Calculated properties

| Crystal | Case | Method | Remark | Result |
|---|---|---|---|---|
| α-cristobalite SiO2(101) surface with 4.9 single silanol groups per nm² | band of the skeletal bend at N bonded to two C and Hf (mixed with the rock of CH3 bonded to C; the highest in wavenumber of 3 such; one mode per cell) at the reacting site after the step O-H* + Hf(NEt2)4 → O-Hf(NEt2)3* + HNEt2, lateral cell size 1.6 nm² | r²SCAN+rVV10 | not checked against measurements; the product may have lower forms | infrared intensity (per cell, field normal to the surface) 3.1 km/mol |
| fluorinated (001) surface of monoclinic HfO2 with a bridging F coverage of 7.6 nm⁻² | F atom (bonded to B) of intact adsorbed BF3, adsorbed at a surface density of 0.95 × 10¹⁴ per cm² | PBEsol ΔSCF on r²SCAN+rVV10 geometries | not checked against measurements; one of several forms of this termination; the surface is metastable, as it has a lower form | core-level F 1s binding-energy shift (relative to F bonded to B in gaseous BF3) -2.83 eV |